Q: What does DFT-LDA give for cubic Sc4PSe3 (Pm-3m) (remark: doubtful)?
A: The N(E) within ~0.2 eV of E_F is 0.461 states/eV per atom.

Task: estimate the HSE06 hybrid DFT result for cubic K2NaIrH6 (Fm-3m) ((110) in-plane biaxial strain of -1.6%).
Answer: calculated E_gap 3.9 eV

Q: What does HSE06 hybrid DFT give for cubic CdAl3N (Pm-3m) (remark: doubtful)?
A: The N(E) within ~0.2 eV of E_F is 0.450 states/eV per atom.

Q: What does MS-B86bl give for trigonal In3Al3P5N (P3m1)?
A: The atomic volume is 22 Å³/atom.

Q: What does DFT (PBEsol) give for tetragonal NbPt3 (P4/mmm)?
A: The compression modulus is 265 GPa.

Task: estimate the DFT (PBEsol) result for NaCl-type zirconium monophosphide.
Answer: enthalpy of formation -1.4 eV atom⁻¹

Q: What does r²SCAN+D3(BJ) give for Fr2AgInCl6 (Fm-3m)?
A: The atomic volume is 29 Å³/atom.

Task: estimate the PBE0-1/3 result for rhombohedral LiLaTe2 (R-3m).
Answer: calculated direct gap E_g,dir 3.739 eV

Q: What does r2SCAN meta-GGA give for tetragonal Sc3Zn2Cd (P4/mmm)?
A: The N(E) within ~0.2 eV of E_F is 0.803 states/eV per atom, the Drude plasma energy ħω_p averaged over directions is 3.927 eV, the Drude plasma frequency for light polarized in the basal plane is 3.953 eV, the Drude plasma energy ħω_p along the c axis is 3.873 eV, the ⟨ρλ⟩ (orientational average) is 13.06 10⁻¹⁶ Ω m² and the basal-plane ρλ is 12.96 10⁻¹⁶ Ω m².

Task: estimate the N12-SX result for cubic hafnium disulfide (Pa-3).
Answer: calculated E_gap 1.4 eV
In experiments on HfS2 (P-3m1), the band gap is 2.0 eV (indirect).

Q: What does r²SCAN+D3(BJ)-ATM give for monoclinic Cs2HOCl (P21/m) (constrained to the Rb2HOCl lattice)?
A: The static dielectric constant ε_0 is 6.

Q: What does r²SCAN+rVV10 give for rhombohedral PbSb2S4 (R-3m)?
A: The lowest q = 0 optical phonon frequency ν_opt (minus sign if imaginary) is 33.34 cm-1.